Simulation summary

Task: estimate the RPA@r2SCAN result for TaNbAsP$_{3}$ (P1).
Answer: energy of mixing from TaNbAs4 and TaNbP4 in the Cm structure 7.887 meV/atom